{"compound": "diamond cubic Si", "space_group": "Fd-3m", "system": "Au on Si's site next to interstitial Fe, charge +1, spin 1, about Cs symmetry, nucleus: Si with 3 Si at 2.34 to 2.35 Å, 1 Au at 2.48 Å and 1 Fe at 2.85 Å, 2.85 Å from the atom with the most spin", "method": "r²SCAN on HSE06 geometries", "remark": "may be spin-contaminated", "spin-up minus spin-down electron count in the atom's Voronoi cell [electrons]": -0.175}
{"compound": "HZO (HfZrO4)", "space_group": "Pc, No. 7", "system": "pair made of interstitial H and a W dopant on a Hf site, polar orthorhombic phase, Hf and Zr in alternate (001) planes, charge -2, spin 1/2, about C1 symmetry, nucleus: W with 1 H at 1.71 Å, 6 O at 2.06 to 2.29 Å and 1 Zr at 2.91 Å, part of the defect and with the most spin", "method": "r²SCAN on HSE06 geometries", "spin-up minus spin-down electron count in the atom's Voronoi cell [electrons]": 0.765}
{"compound": "HfO2", "space_group": "Pca21", "system": "Y on Hf's site next to interstitial H, charge +1, spin 1/2, about C1 symmetry, nucleus: Hf with 7 O at 2.09 to 2.25 Å, 2.1 Å from the atom with the most spin", "method": "DD-PBE0 on HSE06 geometries", "remark": "the electron may be partly the host's own", "spin-up minus spin-down electron count in the atom's Voronoi cell [electrons]": -0.010}
{"compound": "4H-silicon carbide", "space_group": "P6_3mc, No. 186", "system": "pair made of a P dopant on a Si site and a Mg dopant on a Si site, 4H polytype, charge 0, spin 1/2, on the quasi-cubic site of Si and the quasi-cubic site of Si, about C1 symmetry, nucleus: C with 4 Si at 1.88 to 1.90 Å, 2.87 Å from the atom with the most spin", "method": "r²SCAN on HSE06 geometries", "spin-up minus spin-down electron count in the atom's Voronoi cell [electrons]": 0.058}
{"compound": "cubic yttria", "space_group": "Ia-3, No. 206", "system": "pair made of a F dopant on an O site and a F dopant on an O site, charge +1, spin 1/2, about C1 symmetry, nucleus: O with 4 Y at 2.21 to 2.30 Å, 4.66 Å from the atom with the most spin", "method": "r²SCAN on HSE06 geometries", "remark": "this charge is never the stable one", "spin-up minus spin-down electron count in the atom's Voronoi cell [electrons]": 0.068}
{"compound": "zinc-blende gallium phosphide", "system": "As dopant on a Ga site, charge -1, spin 1/2, about C3v symmetry, nucleus: Ga with 4 P at 2.35 to 2.37 Å, 3.14 Å from the atom with the most spin, mean of 3 alike", "method": "PBEsol on HSE06 geometries", "remark": "a mean over unlike nuclei or directions", "spin-up minus spin-down electron count in the atom's Voronoi cell [electrons]": 0.012}
{"compound": "theta-aluminum oxide", "space_group": "C2/m, No. 12", "system": "pair made of a N dopant on an O site and a F dopant on an O site, charge -1, spin 1/2, on the O site with 3 Al at a mean 1.83 Å and the O site with 4 Al at a mean 1.93 Å, about C1 symmetry, nucleus: F with 2 Al at 1.82 to 1.89 Å, part of the defect, 1.82 Å from the atom with the most spin", "method": "r²SCAN on HSE06 geometries", "remark": "this charge is never the stable one", "spin-up minus spin-down electron count in the atom's Voronoi cell [electrons]": 0.076}
{"compound": "hexagonal lanthana", "space_group": "P-3m1, No. 164", "system": "pair made of a Ge dopant on a La site and a F dopant on an O site, charge +1, spin 1/2, on the O site with 6 La at a mean 2.73 Å, about Cs symmetry, nucleus: La with 7 O at 2.34 to 2.70 Å, 3.48 Å from the atom with the most spin", "method": "HSE06 hybrid DFT", "remark": "this charge is never the stable one", "spin-up minus spin-down electron count in the atom's Voronoi cell [electrons]": 0.004, "atomic d spin population ρ_d (PAW sphere) [electrons]": 0.002, "N_f↑ − N_f↓ in the atom's PAW sphere [electrons]": 0.001}
{"compound": "beta-silicon nitride", "system": "Nb dopant on a Si site, charge 0, spin 1/2, about Cs symmetry, nucleus: Si with 4 N at 1.69 to 1.74 Å, 3.03 Å from the atom with the most spin, mean of 2 alike", "method": "PBEsol on HSE06 geometries", "spin-up minus spin-down electron count in the atom's Voronoi cell [electrons]": 0.011}
{"compound": "zinc-blende SiGe", "system": "Pd dopant on a Si site, an ordered alloy, charge -1, spin 1/2, about C1 symmetry, nucleus: Si with 4 Ge at 2.39 to 2.41 Å, 3.91 Å from the atom with the most spin", "method": "HSE06 hybrid DFT", "remark": "not the lowest state that a search found; the ground state is unsure; sensitive to the k-mesh", "spin-up minus spin-down electron count in the atom's Voronoi cell [electrons]": 0.028, "net s-electron spin within the atom's projector augmented-wave sphere [electrons]": 0.003, "p contribution to the site's PAW-sphere spin magnetisation [electrons]": 0.009, "atomic d spin population ρ_d (PAW sphere) [electrons]": 0.001}
{"compound": "baddeleyite (zirconium dioxide)", "system": "pair made of interstitial H and a La dopant on a Zr site, charge -1, spin 1/2, about C1 symmetry, nucleus: Zr with 7 O at 2.09 to 2.27 Å, 3.32 Å from the atom with the most spin", "method": "HSE06 hybrid DFT", "remark": "this charge is never the stable one", "spin-up minus spin-down electron count in the atom's Voronoi cell [electrons]": 0.132, "net s-electron spin within the atom's projector augmented-wave sphere [electrons]": 0.009, "p contribution to the site's PAW-sphere spin magnetisation [electrons]": 0.001, "atomic d spin population ρ_d (PAW sphere) [electrons]": 0.086, "N_f↑ − N_f↓ in the atom's PAW sphere [electrons]": 0.001}
{"compound": "zinc-blende gallium arsenide", "system": "Ir dopant on a Ga site, charge 0, spin 1, about Cs symmetry, nucleus: Ga with 4 As at 2.45 to 2.47 Å, 4.04 Å from the atom with the most spin, mean of 3 alike", "method": "DD-PBE0 on HSE06 geometries", "remark": "the ground state is unsure", "spin-up minus spin-down electron count in the atom's Voronoi cell [electrons]": 0.032}
{"compound": "hafnon (hafnium silicate)", "system": "Mn dopant on a Hf site, charge 0, spin 3/2, about C2v symmetry, nucleus: Mn with 6 O at 1.91 to 2.11 Å, part of the defect and with the most spin", "method": "DD-PBE0 on HSE06 geometries", "spin-up minus spin-down electron count in the atom's Voronoi cell [electrons]": 3.157}